| Formula | Space group | Method | Result |
|---|---|---|---|
| trigonal C6 Si5 Ti1 | No. 156 | DFT (PBEsol) | direction-averaged hole mass mh (harmonic mean) 0.799 m_e |
| tetragonal Hf2 Rh1 Zr1 | No. 123 | DFT (PBEsol) | bulk modulus K 135 GPa |